Calculated properties

- Fe<sub>2</sub>Co<sub>4</sub>Ni, thin (100)-oriented layer, ~10 Å thick, indexed on the ordered crystal's axes, outermost Co replaced by Ir: PBEsol mean nearest-neighbour (NN) spacing 2.434 Å, distance between the outermost atomic planes 9.386 Å, minimum distance d<sub>min</sub> from a substitution site to any atom in the rest of the slab 2.476 Å
- tetragonal Sc<sub>2</sub>S<sub>2</sub>Se(100) surface (space group I-4m2), 5.7 Å thick: LDA mean nearest-neighbour (NN) spacing 2.411 Å, film thickness t from the outermost nuclear positions 6.481 Å, shortest interatomic distance 2.225 Å
- rhombohedral antimony(0001) surface (space group R-3m), 7.4 Å thick: PBEsol mean nearest-neighbour (NN) spacing 2.921 Å, film thickness t from the outermost nuclear positions 5.221 Å, shortest interatomic distance 2.921 Å
- rhombohedral AuAlTe<sub>2</sub>(11-20) surface (space group R3m), 6.7 Å thick: PBEsol mean nearest-neighbour (NN) spacing 2.607 Å, film thickness t from the outermost nuclear positions 5.300 Å, shortest interatomic distance 2.559 Å
- rhombohedral Au<sub>2</sub>In<sub>3</sub>Sn(11-20) surface (space group R3m), 7.0 Å thick: PBEsol mean nearest-neighbour (NN) spacing 2.802 Å, film thickness t from the outermost nuclear positions 4.934 Å, shortest interatomic distance 2.747 Å
- orthorhombic HfZrN<sub>2</sub>(100) surface (space group Pmmn), 4.7 Å thick: PBEsol mean nearest-neighbour (NN) spacing 2.096 Å, film thickness t from the outermost nuclear positions 3.035 Å, shortest interatomic distance 2.035 Å
- rocksalt tin telluride(001) surface, 9.4 Å thick: PBEsol mean nearest-neighbour (NN) spacing 3.043 Å, film thickness t from the outermost nuclear positions 6.163 Å, shortest interatomic distance 3.005 Å
- AuCuSn2 (space group P-3m1), (11-20) surface, 6.3 Å film: PBEsol mean nearest-neighbour (NN) spacing 2.650 Å, film thickness t from the outermost nuclear positions 4.197 Å, shortest interatomic distance 2.614 Å
- trigonal Si<sub>2</sub>CGe(11-20) surface (space group P3m1), 8.7 Å thick: PBE mean nearest-neighbour (NN) spacing 2.073 Å, film thickness t from the outermost nuclear positions 8.875 Å, shortest interatomic distance 1.764 Å
- rhombohedral GeSb<sub>2</sub>Se<sub>2</sub>Te<sub>2</sub> (space group R3m), ultrathin sheet, 1 layer thick: rev-vdW-DF2 mean nearest-neighbour (NN) spacing 2.872 Å, distance between the outermost atomic planes 10.97 Å, lattice parameter a 4.112 Å
- tetragonal LaRu<sub>2</sub>As<sub>2</sub>(100) surface (space group I4/mmm), 6.3 Å thick: PBEsol mean nearest-neighbour (NN) spacing 2.530 Å, film thickness t from the outermost nuclear positions 4.399 Å, shortest interatomic distance 2.329 Å
- rhombohedral SnCdTe<sub>2</sub>(11-20) surface (space group R-3m), 4.4 Å thick: PBEsol mean nearest-neighbour (NN) spacing 2.810 Å, film thickness t from the outermost nuclear positions 2.490 Å, shortest interatomic distance 2.782 Å